amorphous SiO₂ surface with 4.1 OH groups per nm², band of the rock of CH3 bonded to N (mixed with the rock of CH3 bonded to C; rock of CH2 bonded to C and N; the higher in wavenumber of 2 such; one mode per cell) at the reacting site after the step (O)2Hf(NEtMe)2* + H2O → (O)2Hf(NEtMe)(OH)* + HNEtMe (earlier: Hf(NEtMe)4 binds at O-H and loses NEtMe as HNEtMe, then the grafted group loses NEtMe as HNEtMe to another O-H), simulation cell of 1.5 nm² by r²SCAN+rVV10 (remark: one small patch, and a learned potential made the glass; the product may have lower forms) => relative contribution of the named vibration to the band 29 %
amorphous gallium-zinc oxide (1:5 Ga:Zn), Zn atom (bonded to 3 O and 1 H; to 3 O without the defect; 1.80 Å from the defect) at an O vacancy holding one H (charge -1; as H on metal; the missing O was bonded to 4 Zn; nearest metals Zn at 1.6 Å, Zn at 1.8 Å, Zn at 1.8 Å, Zn at 2.5 Å and Zn at 3.4 Å) by LAK on r²SCAN geometries (remark: such values missed their lab check; a learned potential made the glass; metals trap two of the electrons, and in HSE06 such forms are almost never as stable as charge +1) => ⁶⁷Zn quadrupolar coupling constant C_Q 21.3 MHz